Calculations on AuCu$_{2}$PSe$_{4}$ (I$\bar{4}$2m) with optB88-vdW yield a formation energy from the elements of 0.0 eV per atom. With DD-RSH-CAM, we obtain for S$_{2}$Se$_{3}$TeZn$_{6}$ (P1) a calculated direct gap E$_{g}$,dir of 2.955 eV.